First-principles data

Formula, Space group, Case, Theory, Calculated energy band gap [eV]
Ti4AlSiC2, P-6m2, -, HSE06 hybrid DFT, 0.00
CuAg, "P4/nmm, tetragonal", "(101) slab, film thickness 8.3 Å", HSE06 hybrid DFT, 0.00
Na4Rb2AsP, "Pmm2, orthorhombic", -, DFT-LDA, 0.00
Pt4Ta3, "I4/mmm, tetragonal", -, HSE06 hybrid DFT, 0.00